Simulation summary

GaAlNP (P3m1), Va_{N}[0] (next to 1 Al and 3 Ga), 36-atom host supercell, chemical potentials taken from the elemental phases by MACE-MPA-0 (machine-learned potential) -> defect formation energy 2.92 eV
ZnTe (P6_3mc), Va_{Te}[0] (site 1 of 3), periodic cell with 36 atoms by PBEsol -> average displacement of first-nearest-neighbor atoms away from the defect site -0.107 Å, max. displacement of host atoms 1.170 Å
ordered GaSe0.25S0.75 (P3m1), Ge_{Ga} (site 3 of 4), 1 in every 16 substituted by PBE+D3(BJ) (remark: doubtful: the moment doesn't fit the electron count, so bands are partly filled on this k-mesh) -> total magnetic moment per cell 0.556 μ_B, largest local spin magnetic moment μ_spin 0.074 μ_B
Rh2CoNi2Al5 (100) surface (C2/m), 5.9 Å slab by PW91 -> workfunction 3.98 eV